DFT results

Compound  Symmetry  Method  Result
RbNaTl2Cl8  I-4  r2SCAN+rVV10  quadrupole coupling size (Na) 0.440 MHz; highest NQR line (Na) 0.220 MHz
Ni<sub>7</sub>GaAs<sub>2</sub>  I4/mmm  r2SCAN  quadrupole coupling size (As) 4.55 MHz; highest NQR line (As) 2.27 MHz
SrZnV(PO4)2  P-1  r2SCAN+U  quadrupole coupling size (Zn) 18.0 MHz; highest NQR line (Zn) 5.29 MHz; field gradient Vzz (V) 2.18 ×10²¹ V/m²; field gradient's asymmetry (V) 0.78; quadrupole coupling size (V) 2.75 MHz; highest NQR line (V) 0.551 MHz
GdMg2MnH8  P-3m1  r2SCAN  quadrupole coupling size (Mg) 2.51 MHz; highest NQR line (Mg) 0.754 MHz; field gradient Vzz (Mn) 1.06 ×10²¹ V/m²; field gradient's asymmetry (Mn) 0.00; quadrupole coupling size (Mn) 8.44 MHz; highest NQR line (Mn) 2.53 MHz
C<sub>6</sub>H<sub>4</sub>BrNO  P2<sub>1</sub>/c  r2SCAN+rVV10  quadrupole coupling size (N) 4.72 MHz; highest NQR line (N) 3.81 MHz; field gradient Vzz (Br) 71.5 ×10²¹ V/m²; field gradient's asymmetry (Br) 0.12; quadrupole coupling size (Br) 534 MHz; highest NQR line (Br) 268 MHz
CrNbF<sub>6</sub>  P-1  r2SCAN+U  quadrupole coupling size (Nb) 35.8 MHz; highest NQR line (Nb) 5.95 MHz
Sc2ZnGa5  Pbam  r2SCAN  quadrupole coupling size (Zn) 8.14 MHz; highest NQR line (Zn) 2.44 MHz
MgIn2GeO6  R3  r2SCAN  quadrupole coupling size (Ge) 2.75 MHz; highest NQR line (Ge) 0.458 MHz
Mg2Ni2RuZn5  P4/mbm  r2SCAN  quadrupole coupling size (Ni) 7.42 MHz; highest NQR line (Ni) 3.95 MHz; field gradient Vzz (Ru) 3.96 ×10²¹ V/m²; field gradient's asymmetry (Ru) 0.00; quadrupole coupling size (Ru) 44.0 MHz; highest NQR line (Ru) 13.2 MHz
Ba<sub>2</sub>ScInSe<sub>5</sub>  Cmc2<sub>1</sub>  r2SCAN+rVV10  quadrupole coupling size (In) 187 MHz; highest NQR line (In) 29.5 MHz
BaSr<sub>2</sub>(PO<sub>4</sub>)<sub>2</sub>  R-3m  r2SCAN  quadrupole coupling size (Sr) 11.3 MHz; highest NQR line (Sr) 1.88 MHz; field gradient Vzz (P) -0.79 ×10²¹ V/m²; field gradient's asymmetry (P) 0.00
BaLa<sub>2</sub>MgCo  P4/mmm  r2SCAN  quadrupole coupling size (La) 25.4 MHz; highest NQR line (La) 5.37 MHz; field gradient Vzz (Mg) -2.82 ×10²¹ V/m²; field gradient's asymmetry (Mg) 0.00; quadrupole coupling size (Mg) 13.6 MHz; highest NQR line (Mg) 4.07 MHz
TaNi2B2  I4/mmm  r2SCAN  quadrupole coupling size (Ni) 6.16 MHz; highest NQR line (Ni) 3.12 MHz; field gradient Vzz (B) -0.20 ×10²¹ V/m²; field gradient's asymmetry (B) 0.06; quadrupole coupling size (B) 0.196 MHz; highest NQR line (B) 0.098 MHz
Ba<sub>6</sub>N<sub>3</sub>Br<sub>2</sub>Cl  P-3m1  r2SCAN+rVV10  quadrupole coupling size (Cl) 2.07 MHz; highest NQR line (Cl) 1.03 MHz
Sc2HfNi3  Cmmm  r2SCAN  quadrupole coupling size (Hf) 331 MHz; highest NQR line (Hf) 64.0 MHz
SrLaAsS  R3m  r2SCAN+rVV10  quadrupole coupling size (La) 14.8 MHz; highest NQR line (La) 3.17 MHz; field gradient Vzz (As) 2.62 ×10²¹ V/m²; field gradient's asymmetry (As) 0.00; quadrupole coupling size (As) 19.7 MHz; highest NQR line (As) 9.84 MHz